DFT results

## germanium vacancy (V_Ge) in the vicinity of the Ge(001)-SiO2 interface, 4.9 Å into Ge from interface 1, 4-fold Ge-coordinated site
HISS results
remark: one site in one model; shallow levels aren't counted
charge state of lowest formation energy with EF at the germanium valence band edge: 0.00 e
equilibrium charge state at EF = EC in Ge: -3 e

## α-cristobalite SiO2(101) with 4.9 single silanols per nm², C atom (in C9H24N3O3Zr; bonded to 3 H and N; one of 3 alike) of the adsorbed product of the step O-Zr(NEtMe)3* + O3 → O-Zr(NEtMe)2(NMeCHMe-OOOH)* (earlier: Zr(NEtMe)4 binds at O-H and loses NEtMe as HNEtMe), coverage 0.61 per nm²
PBEsol ΔSCF on r2SCAN+rVV10 geometries results
remark: its lab check passed, but had no case like this; the product may have lower forms
C 1s BE (vs. E_vac of the adsorbate-free surface, one-point calibration to experiment): 290.66 eV

## one Ca atom on free-standing monolayer h-BN with a four-atom hole (one N and its three neighbours) whose 6 rim atoms each carry one H
rev-vdW-DF2 on r2SCAN+rVV10 geometries results
remark: the same calculation in r2SCAN+rVV10 missed its lab check
−ΔE_ads at the most stable site, relative to the free atom: 0.29 eV
transition-state energy relative to the isolated atom, for passage through the sheet: 0.93 eV
most favourable site energy, adatom on the perfect sheet taken as zero: -0.08 eV
transition-state energy of through-layer migration, adatom on the pristine layer as reference: 1.14 eV

## a-Ga-Zn-O (cation ratio Ga:Zn = 1:1), O atom (bonded to 1 Ga and 2 Zn; 3.73 Å from the defect) at an O vacancy (charge 0; the missing O was bonded to 1 Ga and 3 Zn; nearest metals Zn at 1.5 Å, Zn at 1.6 Å, Zn at 1.9 Å, Ga at 1.9 Å and Zn at 3.7 Å)
DFT (r2SCAN) results
remark: not checked against measurements; a learned potential made the glass; with the core hole its sign may differ
initial-state oxygen 1s core-electron binding energy minus its mean value in the film without defects: -0.13 eV
initial-state chemical shift of the O 1s XPS binding energy from the same atom's defect-free value: -0.04 eV